{"compound": "triclinic Pb4Sn2Se3Te3", "space_group": "P1", "system": "neutral selenium monovacancy (site 1 of 3), calculated in a cell of 24 atoms", "method": "M06-SX", "computed widest gap near the Fermi level [eV]": 0.258, "computed gap between filled and empty levels [eV]": 0.258}
{"compound": "tetragonal BaIn2Te4(100) surface", "space_group": "P4/nbm", "system": "film thickness 12.7 Å", "method": "MS-PBEl", "electron affinity [eV]": 4.03}
{"compound": "HfTa5C6", "space_group": "P4/mmm", "system": "neutral Ta vacancy (site 1 of 3), 48-atom cell", "method": "HISS", "density of states within about 0.4 eV of the Fermi level [states/eV per atom]": 0.216}
{"compound": "tetragonal Cs2SnBr4I2", "space_group": "I4/mmm", "method": "PET-OMat-S+D3(BJ) (machine-learned potential)", "elastic constant C44 [GPa]": 8.07, "Poisson's ratio (Hill average)": 0.297, "longitudinal speed of sound in a polycrystal [km/s]": 2.095, "transverse speed of sound in a polycrystal [km/s]": 1.126, "elastic Debye temperature [K]": 110.4}
{"compound": "RbKAgAs", "space_group": "P21/m", "method": "HSE06", "computed band gap [eV]": 1.85}
{"compound": "tetragonal WFePd6", "space_group": "P4/mmm", "system": "manganese substitutional on iron, 1 out of 4", "method": "r2SCAN", "substitution energy [eV]": -1.38}
{"compound": "tetragonal MnPd3Ga2(110) surface", "space_group": "P4/mmm", "system": "film thickness 6.6 Å", "method": "PBEsol", "magnetic moment [μB/atom]": 0.75}
{"compound": "A15 Mo3Ir", "system": "hafnium substitutional on molybdenum, 1 out of 24", "method": "r²SCAN+SOC", "remark": "doubtful: it includes the strain energy of another functional's geometry", "substitution energy [eV]": -0.72}